Simulation summary

| formula | symmetry | system | method | remark | result |
|---|---|---|---|---|---|
| alpha-aluminum oxide | #167 | Zr replacing Al (Zr_Al), spin magnetic moments of 1 and 2 μB in charge states 0 and -1, respectively | DD-r2SCAN | such values missed their lab check | vertical emission energy if radiative (electron capture at charge 0) 0.52 eV; vertical photoionization energy (electron release from charge -1) 2.91 eV; vertical emission energy if radiative (hole capture at charge -1) 7.24 eV; vertical photoionization energy (hole release from charge 0) 9.63 eV |
| HfZrO4 | Pc | Y on Zr's site next to interstitial H, net spin 1 μB at charge -1 and 0 μB at charge -2, in a metastable form at charge -1 | HISS | one charge is never the lowest (negative U) | mass-weighted displacement ΔQ between the charge states (-1/-2) 5.02 amu^½ Å; largest displacement of an atom between the charge states (-1/-2) 0.57 Å |
| wurtzite CdS (P63mc) with In on 6.25% of the Cd sites (1.2×10²¹ cm⁻³) | - | periodic array of neutral dopants, at the undoped r2SCAN+rVV10 lattice, no spin-orbit coupling | DFT (r2SCAN) | the same calculation in HSE06 missed its lab check; the mass is rough, as the band is strongly mixed | optical effective mass of the electrons 0.538 m_e; unscreened plasma energy 1.79 eV |
| monoclinic HfO2 | P21/c | vacancy of O next to interstitial H, on the O site with 3 Hf neighbours at a mean 2.08 Å, net spin 1 μB at charge 0 and 0 μB at charge -1, in a metastable form at charge -1 | r2SCAN + one-dimensional multiphonon theory with HSE06 coupling | one charge is never the lowest (negative U); one vibration describes it poorly; from an extrapolated curve; other routes probably dominate; such values missed their lab check badly, and real capture can be far faster | direct multiphonon capture cross-section at 300 K (electron capture at charge 0) 9.3e-20 cm² |
| HfO2 on GaN(0001) | - | N dangling bond (backed by three Ga) (charge -1; 1.1 Å into the GaN from the interface at the N face (000-1) of GaN; nearest its centre are N at 0.0 Å, Ga at 1.8 Å and Ga at 1.9 Å) in a stack | PBEsol on HSE06 geometries | atoms' shifts narrowly missed their lab check; one small model of the interface | initial-state O 1s binding-energy shift caused by the defect (one atom 3.6 Å from the defect's centre) -0.15 eV |
| In-Ga-Zn oxide (amorphous, 3:1:1 metal atomic ratio) | - | In atom (bonded to 6 O; 3.85 Å from the defect) at an O vacancy holding one H (charge +1; as H on metal; the missing O was bonded to 2 In and 2 Zn; nearest metals Zn at 1.7 Å, Zn at 1.8 Å, In at 2.5 Å, In at 2.7 Å and Zn at 3.6 Å) | HSE06 on r2SCAN geometries | such values missed their lab check, which had only other elements; a learned potential made the glass | quadrupole coupling C_Q of ¹¹⁵In 152 MHz |
| an In dangling bond (backed by two P and one O) near the interface of Al2O3 on In-terminated InP(001) | - | 0.4 Å into the InP from interface 2, the lower cation-terminated (001) face of InP against Al2O3, total charge +1, reaction: In-H + H on an anion → bare In + H2 | hybrid DFT (HSE06) | one path at one site in one model; the atom ends bonded to another, not bare; not checked against measurements | energy of the final state relative to the neutral dangling bond alone, H2 in the gas and a hole at the valence edge of InP -1.51 eV |
| hydrogen-terminated germanium (110) with one Ge-H bond per top-layer atom | - | etch step (*Ge)(*GeH)GeF2 + HF(g) + HF(g) → (*GeH)GeF3 + *GeH + HF(g) (HF breaking the Ge-Ge back bond, with a second HF as the proton's relay; once the site has reacted with 1 HF), 1.36 nm² surface cell | transition-state theory on RPBE//r2SCAN+rVV10 | r2SCAN+rVV10 missed its lab check on barriers; a higher saddle may lie on the way; the relay never takes the proton | log10 of the rate constant of crossing the barrier in s⁻¹ (from the adsorbed state, 25 °C) -13.7; log10 of the rate constant of crossing the barrier in s⁻¹ (from the adsorbed state, 250 °C) -2.4; log10 of the rate constant of crossing the barrier in s⁻¹ (from the adsorbed state, 600 °C) 3.6 |